{"formula": "gaseous Hf(OMe)4(NHMe2)", "case": "name: (dimethylamine)tetramethoxohafnium", "xc": "binary-encounter-Bethe (BEB) theory on G0W0 levels//ωB97X-D3(BJ)", "remark": "not checked against measurements", "maximum total electron ionization cross section σ_max [Å²]": 33.9, "E(σ_max) for electron-impact ionization [eV]": 79}
{"formula": "first intermediate in the aqueous cleavage of the Si-C bond of SiF3-CH2F (a cluster model of a low-k film, as made or after a plasma) by HF2⁻", "case": "3 further explicit waters, etchant at 1 mol/L, associative path; at this point: adduct", "xc": "B3LYP-D4/C-PCM", "Si-C bond distance (bond to the leaving group) [Å]": 1.891}
{"formula": "(La, Sc) co-substituted perovskite BaTiO₃ (4 La on Ba sites and 4 Sc on Ti sites per 8 formula units)", "case": "one quasirandom cell, stress-free, Cc space group, pseudocubic axes ordered a ≤ b ≤ c, monodomain, 0 K, strain fixed", "xc": "GGA-PBEsol", "remark": "the same calculation in r2SCAN+rVV10 missed its lab check; the cell is polar, so this may be a frozen ferroelectric's response", "smallest principal component of the static permittivity tensor": 47.1, "middle eigenvalue of the static dielectric tensor": 51.9, "ε_static (largest eigenvalue)": 60.8}
{"formula": "4H-SiC with a nitrided SiO₂ dielectric on its polar faces", "case": "Si atom (bonded to 1 H at 1.48 Å and 3 C at 1.87 to 1.88 Å; bonded to the added H; 0.8 Å into the 4H-SiC from the interface at the Si face (0001) of 4H-SiC) at interstitial H (charge -1; 0.7 Å into the amorphous SiO2 from the interface at the Si face (0001) of 4H-SiC) in a stack", "xc": "PBEsol ΔSCF on HSE06 geometries", "remark": "atoms' shifts narrowly missed their lab check; one small model of the interface; the frozen core made Si's shifts 12% too large in test molecules", "Si 2p CLS vs. the mean BE inside defect-free 4H-SiC [eV]": -0.58, "Si 2p initial-state shift with respect to the average binding energy in the interior of the 4H-SiC without the defect [eV]": -0.81, "screening term in ΔE_B(Si 2p), with the mean line inside the defect-free 4H-SiC taken as zero [eV]": 0.23}
{"formula": "OOH adsorbed on Mo(110) precovered with 4.5 N(CH3)2 per nm²", "case": "1.12 nm² cell", "xc": "r²SCAN+rVV10//rev-vdW-DF2", "remark": "the same calculation in rev-vdW-DF2 missed its lab check on clean surfaces", "ΔE_form (ref. H₂O(g) and H₂(g)) [eV]": 3.67}
{"formula": "Si₃Ge:O (P-4m2, [O] = 7.5×10²⁰ cm⁻³, 6.25% of Ge sites)", "case": "ordered alloy, periodic array of neutral dopants, at the undoped r2SCAN lattice, site symmetry mm2, no spin-orbit coupling", "xc": "LAK on r²SCAN geometries", "remark": "not checked against measurements", "ratio of doped to pristine conduction band velocity where E_F would lie with one electron per dopant, corrected for the array's zone folding": 0.87, "conduction-band spectral weight after unfolding, at the energy one electron per impurity atom would reach [%]": 78, "contribution of oxygen orbitals to the conduction band at the hypothetical Fermi surface for one electron per dopant [%]": 1.8, "projection of the pristine host conduction band onto the atom the dopant replaces, at the Fermi energy assuming one electron per dopant [%]": 1.6}
{"formula": "Ge_Ta substitutional defect in amorphous Cu₅₀Ta₅₀", "case": "averaged over sites", "xc": "r²SCAN", "remark": "this method missed its lab check; a learned potential made the glass; only 1 site gave a value; sites were chosen for an easy hop of the host's atom", "vacancy-assisted diffusion activation energy measured from the Ta self-diffusion value (difference of migration barriers, less the binding to the vacancy) [eV]": -0.10}
{"formula": "formation of cyclo[CH₂CH₂CH₂CH₂CH₂CH]* and H* from cyclo[CH₂CH₂CH₂CH₂CH₂CH₂]* on the Ti₅Si₃(0001) facet with Si/Ti termination", "xc": "rev-vdW-DF2", "remark": "not checked against measurements; the program warned about an electronic state", "surface reaction energy ΔE, each adsorbate in its own cell [eV]": -1.74}
{"formula": "amorphous ZrO2", "case": "reaction Zr-O + CH3OH → Zr-OCH3 + H-O of one molecule with one Zr-O bond, at one 2.02 Å bond picked for a low transition state, with the attacked Zr bonded to 6 O, and the leaving O to 3 Zr at angles of 130° and 132° to the bond, in the product", "xc": "r²SCAN+rVV10", "remark": "a learned potential made the glass; other bonds change too; the attacked bond doesn't fully break", "Bader charge on Zr at the site of attack [e]": 2.64, "Bader charge on the leaving O atom [e]": -1.36, "net Bader charge on the reacting molecule's O [e]": -1.23, "q_Bader(transferred H) [e]": 0.63}
{"formula": "hydroxylated (101) face of α-cristobalite SiO₂ with 4.9 OH nm⁻² present as single silanols", "case": "band of the O-H stretch of weakly hydrogen-bonded OH bonded to Si (the lower in wavenumber of 2 such; one mode per cell) at the reacting site after the step O-MoOCl3* + H2O → O-MoOCl2(OH)* + HCl (earlier: MoOCl4 binds at O-H and loses Cl as HCl), 1.6 nm² supercell", "xc": "r²SCAN+rVV10", "remark": "not checked against measurements; the product may have lower forms", "I_IR per cell (E ⊥ surface) [km/mol]": 130}
{"formula": "amorphous phase of In-Ga-Zn-O with 1:3:6 cation stoichiometry", "case": "Zn atom (neighbours O at 1.86, 1.95, 1.96 and 2.25 Å; nearest metal Ga at 2.75 Å), no defects, quench #8", "xc": "LAK ΔSCF on r²SCAN geometries", "remark": "not checked against measurements; a learned potential made the glass", "Zn 2p core-level shift (CLS) from the mean Zn binding energy in the pristine film [eV]": -0.22}
{"formula": "AlCl₃ on Me-amd-precovered Al/Sc-terminated Al₃Sc(111) (2.5 Me-amd/nm²)", "case": "2.03 nm² cell, Me-amd: N,N'-dimethylacetamidinate", "xc": "rev-vdW-DF2", "remark": "the layer rearranges into a higher form than its reference, and a lower one may exist", "shortest Al(adsorbate)–Al(surface) bond length [Å]": 2.71, "nearest-neighbour Al_ads–Sc_surf distance [Å]": 3.02, "nearest-neighbour Cl_ads–Sc_surf distance [Å]": 2.66, "d_max(Al-Cl) within the adsorbate [Å]": 2.26}
{"formula": "alpha-aluminium oxide", "case": "oxygen vacancy neighboring yttrium replacing aluminum, charge -1, spin 1/2, about C1 symmetry, nucleus: Al with 5 O at 1.87 to 2.05 Å, 3.03 Å from the atom with the most spin", "xc": "HSE06", "²⁷Al quadrupolar coupling constant [MHz]": -5.24, "quadrupolar asymmetry parameter η_Q": 0.10, "local spin population from Voronoi analysis [electrons]": -0.016, "atomic s spin population ρ_s (PAW sphere) [electrons]": -0.009, "site-projected net spin of p character (PAW sphere) [electrons]": -0.008, "d-orbital spin population in the atom's PAW sphere [electrons]": 0.001}
{"formula": "polar Pca2₁ HfO₂ containing Lu on 6.25% of cation sites together with compensating O-site vacancies on 1.56% of O sites", "case": "(001) film, -2% biaxial strain, Hf₃₀Lu₂O₆₃ SQS cell, single domain, axis 1 = long axis, axis 3 ∥ P (fluorite reference)", "xc": "GGA-PBEsol", "remark": "not checked against measurements", "d33,f (clamped film, out-of-plane) [pm/V]": -1.65}
{"formula": "V2AlC", "sg": "P63/mmc", "case": "Cl trapped at a vacancy of V, Cl next to 3 V, one Al atom moved from its own site to a site of V", "xc": "r²SCAN", "closest Cl-V contact [Å]": 2.29, "off-center displacement of Cl from the vacancy at the nearest ideal Al site [Å]": 0.56}
{"formula": "anatase TiO₂:Y,Mo (2 Y and 1 Mo at Ti sites, 16-formula-unit cell)", "case": "most stable of the configurations tested, unstressed, P1 space group", "xc": "r²SCAN+rVV10", "remark": "not checked against measurements", "average Ti bond length [Å]": 1.938, "minimum Ti bond distance d_min [Å]": 1.744, "ECN of Ti": 5.6, "maximum displacement d_max of Ti from its ideal site [Å]": 0.28, "average Mo bond length [Å]": 1.871, "minimum Mo bond distance d_min [Å]": 1.735}
{"formula": "amorphous Ga-Zn-O with Ga:Zn = 1:1", "case": "O atom (neighbours Ga at 1.81 Å (which has 4 O), Ga at 1.83 Å (4 O), Zn at 2.04 Å (4 O); 2.28 Å from the defect) at an O vacancy (charge +2; the missing O was bonded to 1 Ga and 3 Zn; nearest metals Zn at 2.0 Å, Zn at 2.3 Å, Zn at 2.5 Å, Ga at 3.2 Å and Ga at 3.2 Å), spectral broadening 1 eV, measured ZnO peak used as the energy calibration standard", "xc": "r²SCAN with a full core hole", "remark": "not checked against measurements; a learned potential made the glass; includes a lasting rearrangement of the glass", "σ_peak (O K-edge absorption, 1st of 5 peaks) [Mb]": 0.94, "O K-edge XAS peak cross-section (peak 2 of 5) [Mb]": 0.91, "O K-edge XANES peak cross-section (peak 3 of 5) [Mb]": 0.72, "oxygen K-edge X-ray absorption cross section at peak 4 of 5 [Mb]": 0.74, "oxygen K-edge X-ray absorption cross section at peak 5 of 5 [Mb]": 0.41}
{"formula": "IrSi", "sg": "Pnma", "case": "Cr on Ir's site, rich limits set by the pure elements or spontaneous vacancies, ignoring other compounds", "xc": "RPBE on r²SCAN geometries", "remark": "not checked against measurements", "defect formation energy of dissolved Cr, Ir-rich chemical potentials, bulk Cr reference [eV]": 0.96, "defect formation energy of dissolved Cr, Si-rich chemical potentials, bulk Cr reference [eV]": -0.37}
{"formula": "amorphous In-Zn-O with In:Zn = 1:2", "case": "O atom (bonded to 4 Zn; to 5 Zn without the defect; 3.21 Å from the defect) at interstitial H (charge -1; as a hydroxyl; nearest metals Zn at 2.2 Å, Zn at 2.2 Å, Zn at 2.6 Å, In at 2.7 Å and In at 2.9 Å)", "xc": "HSE06 on r²SCAN geometries", "remark": "such values missed their lab check; a learned potential made the glass; it may ionize in a larger cell; metals trap two of the electrons, and in HSE06 such forms are almost never as stable as charge +1", "C_Q (e²qQ/h) of ¹⁷O [MHz]": 2.61}
{"formula": "amorphous InGaZnO4 of low density (5.24 g/cm³)", "case": "O atom (bonded to 2 Ga and 2 Zn; 3.78 Å from the defect) at an O vacancy with one H 2.5 Å away (charge -1; as H on metal; the missing O was bonded to 2 In and 2 Zn; the metals nearest to the vacant site are In at 1.7 Å, Zn at 1.8 Å, In at 2.1 Å, Zn at 2.3 Å and Ga at 3.4 Å)", "xc": "r²SCAN", "remark": "such values missed their lab check; a learned potential made the glass; it may ionize in a larger cell; metals trap two of the electrons, and in HSE06 such forms are almost never as stable as charge +1", "C_Q (e²qQ/h) of ¹⁷O [MHz]": -2.99, "η_Q": 0.48}
{"formula": "gas-phase ligand-exchange reaction WH₃Cl₂ + BH₃ → WH₄Cl + BH₂Cl", "xc": "PBE0-D3(BJ)//ωB97X-D3(BJ)", "remark": "not checked against measurements; strong spin-orbit coupling is left out", "enthalpy change of the reaction at 298 K [kJ/mol]": 50.6}
{"formula": "Sc,V-codoped polar orthorhombic Hf₀.₅Zr₀.₅O₂ (Pca2₁) with 9.38% Sc and 9.38% V on the cation sites", "case": "at zero stress, single quasirandom Hf₁₃Zr₁₃Sc₃V₃O₆₄ supercell without domain walls, tensor axes: 1 long axis, 3 along P (P = 0 in fluorite)", "xc": "GGA-PBEsol", "remark": "not checked against measurements; functionals disagree widely", "effective piezoelectric coefficient d33,f of a clamped film along c [pm/V]": -3.96}
{"formula": "GaAlSb2", "sg": "P-4m2", "case": "C on Sb's site, an ordered alloy", "xc": "r²SCAN+rVV10 with HSE06 band edges + a hydrogenic model with r²SCAN's band mass", "remark": "spin-orbit coupling matters here, and is left out; this method missed its lab check", "acceptor ionization energy (0/1−) [eV]": 0.02, "transition level ε(0/1−) measured down from the CBM [eV]": 1.07}
{"formula": "reaction Al(CH3CH(CH2)CH3)(CH3)* → Al(CH3CH(CH2)CH3)* + CH3* on Al-terminated D023-ZrAl3(110)", "xc": "RPBE//rev-vdW-DF2", "remark": "no saddle, as the path falls straight to the products; the top lies below the separated reactants or products", "ΔE_max of the proposed path vs. adsorbed reactant [eV]": -0.03}
{"formula": "ferroelectric LiNbO3", "sg": "R3c", "case": "B on Nb's site, with the pure elements as reservoirs", "xc": "HSE06", "remark": "a hybrid suits this metal reservoir poorly; not checked against measurements", "defect formation energy at mid-gap [eV]": 4.79, "lowest-formation-energy charge state at midgap [e]": -2, "formation energy E_f of the defect with charge +4 for a Fermi level at the top of the valence band [eV]": -0.60, "formation energy E_f of the defect with charge +3 for a Fermi level at the top of the valence band [eV]": -0.07, "formation energy E_f of the defect with charge -2 for a Fermi level at the top of the valence band [eV]": 9.92}
{"formula": "one adsorbed Y atom on an Co(0001) substrate", "xc": "RPBE", "remark": "the same calculation in r2SCAN+rVV10 missed its lab check on metal adatoms", "energy change on adsorbing an isolated atom on the surface (negative if bound) [eV]": -4.576}
{"formula": "ordered Mg₀.₇₅Cd₀.₂₅Te", "sg": "No. 215", "case": "manganese replacing magnesium, chemically ordered alloy, growth conditions giving the lowest formation energy, Δμ(Mn) = -1.17 eV, Δμ(Mg) = -1.96 eV with respect to elemental Mn and Mg", "xc": "r²SCAN+rVV10 with HSE06 band edges", "remark": "not checked against measurements", "formation energy E_f of the defect with charge 0 for a Fermi level at the top of the valence band [eV]": 0.10, "formation energy E_f of the defect with charge -1 for a Fermi level at the top of the valence band [eV]": 3.44, "defect formation energy at mid-gap [eV]": 0.10}
{"formula": "CdTe model cluster Cd(OH)(H₂O)₂-TeH at the second transition state of its cadmium–tellurium bond scission by HBr in aqueous medium", "case": "3 further explicit waters, etchant at 1 mol/L, its parts already together, a path on which the metal first binds the new group; at this point: Cd-O forms and Cd-Te breaks", "xc": "ωB97M-V/SMD//B3LYP-D4", "WBI of the Cd–Te bond to the leaving group": 0.05, "charge of the central Cd in Knizia's intrinsic atomic orbital scheme [e]": 1.50, "IAO-derived partial atomic charge on the Te being displaced [e]": -0.76, "bond order (Wiberg) of the nascent Cd–O bond": 0.09}
{"formula": "c-boron monoarsenide", "case": "vanadium replacing boron, total magnetization (μB): 2 for q = 0, 3 for q = -1, metastable minimum for q = -1", "xc": "HSE06", "remark": "such barriers missed their lab check, and real ones can be far lower", "E_b,n (classical, CC diagram, q = 0 before capture) [eV]": 0.00, "electron capture barrier from Marcus theory (initial charge state 0) [eV]": 0.00, "hole capture barrier from Marcus theory (initial charge state -1) [eV]": 2.05}
{"formula": "HfZrO4", "sg": "Pc", "case": "Ta on Hf's site next to interstitial H, polar orthorhombic phase, Hf and Zr in alternate (001) planes, charge +1, spin 1/2, about C1 symmetry", "xc": "PBEsol on HSE06 geometries", "remark": "this charge is never the stable one", "spin population summed over all H atoms [electrons]": 0.02, "spin population summed over all Hf atoms [electrons]": 0.03, "spin population summed over all O atoms [electrons]": 0.25, "spin population summed over all Ta atoms [electrons]": 0.54, "spin population summed over all Zr atoms [electrons]": 0.16}
{"formula": "amorphous In-Ga-O with In:Ga = 3:1", "case": "In atom (bonded to 6 O; 3.12 Å from the defect) at interstitial H (charge +1; as a hydroxyl; nearest metals Ga at 2.4 Å, In at 2.6 Å, In at 2.7 Å, In at 2.8 Å and In at 3.1 Å)", "xc": "r²SCAN", "remark": "such values missed their lab check, which had only other elements; a learned potential made the glass", "¹¹⁵In quadrupole coupling C_Q (eQV_zz/h) [MHz]": -209, "η_Q": 0.56}
{"formula": "amorphous Si2N2O with 1.7 NH2, 3.4 OH and 3.4 NH per nm²", "case": "C atom (in CH3O3S, which has no bond to the surface; bonded to 3 H and S) of reacted MeSO3H (split into CH3O3S (with no bond to the surface) and H (on N)), coverage 0.85 per nm²", "xc": "r²SCAN on r²SCAN+rVV10 geometries", "remark": "one small patch, and a learned potential made the glass; the surface is metastable, as it has a lower form; other products may be lower", "net Bader charge of the carbon atom in the ground state [e]": -0.15, "Bader atomic charge q(C) in the core-hole final state, hole charge counted [e]": -1.19, "ΔN_Bader of the adsorbate (core-hole state minus ground state, overestimates charge transfer)": 0.08}